Simulation summary

Task: estimate the DFT-HSE06 result for Sb2GeS (I-42d).
Answer: density of states within about 0.2 eV of the Fermi level 0.450 states/eV per atom

Task: estimate the vdW-DF2 result for Mo₃Ta₅ (P4/mmm).
Answer: density of states within about 0.2 eV of the Fermi level 0.993 states/eV per atom

Task: estimate the DFT (LDA) result for NbFeF₆ (Fm-3m).
Answer: density of states within about 0.2 eV of the Fermi level 0.544 states/eV per atom, spin polarisation near the Fermi level -99.99 % and largest spin moment on one atom 3.530 μB

Task: estimate the DFT-PBEsol result for Zr2NTe (P63/mmc).
Answer: density of states within about 0.2 eV of the Fermi level 0.394 states/eV per atom, shear modulus (Hill average) 86.70 GPa, Young's modulus (Hill average) 218.4 GPa, elastic constant C11 246.9 GPa, elastic constant C12 83.22 GPa and elastic constant C13 109.2 GPa